DFT results

DFT-r2SCAN gives the (2 1 1) face of mercury indium tin sulfide (HgIn2SnS6) in I4_1/amd an E_surf of 0.36 J/m². DFT-r2SCAN gives CN4Si2(0 1 1) in Aea2 (remark: may be polar) an E_surf of 1.82 J/m². DFT-r2SCAN predicts that the (01-11) surface of Mg(OH)Br in P3m1 (remark: may be polar) has an E_surf of 0.24 J/m². r²SCAN+rVV10 gives GeTe2(01-11) in P-3m1 an E_surf of 0.36 J/m². DFT-r2SCAN predicts that the (211) surface of Y2Po2O7 in Fd-3m (remark: perhaps lowered by a distortion) has an E_surf of 0.66 J/m². DFT-r2SCAN predicts that the (1 0 1) face of Ti-Pt-Cd compound TiPt2Cd in Pmmn has an E_surf of 1.67 J/m². DFT-r2SCAN gives the (0001) face of beryllium tantalum nitride (Be3TaN3) in P-6m2 an E_surf of 2.35 J/m². DFT-r2SCAN gives the (20-21) face of niobium manganese silicide (NbMnSi) in P-62m an E_surf of 2.14 J/m². r²SCAN+rVV10 gives the (1 1 0) face of thallium gallium telluride (TlGaTe2) in I4/mcm (remark: may be polar) an E_surf of 0.60 J/m². DFT-r2SCAN predicts that the (1 0 0) face of gadolinium vanadium oxide (GdVO4) in I4_1/amd has an E_surf of 0.62 J/m². DFT-r2SCAN predicts that the (01-11) face of cobalt hafnium nitride (CoHfN2) in P3m1 has an E_surf of 1.57 J/m². DFT-r2SCAN gives the (010) surface of Zn2Ti3O8 in P21/c an E_surf of 1.13 J/m². r²SCAN+rVV10 predicts that ordered Cs2Mg0.5Cd2.5Te4(0 0 1) in I222 has an E_surf of 0.33 J/m². r²SCAN+rVV10 gives B2N2OPd2Sr3(1 1 0) in I4/mmm an E_surf of 0.96 J/m². DFT-r2SCAN gives the (1 1 0) face of Zr-Mn-Al compound ZrMnAl in Cmcm an E_surf of 1.98 J/m². DFT-r2SCAN gives the (10-11) face of aluminum tantalum nitride (AlTa2N3) in P6_3/mmc an E_surf of 2.82 J/m².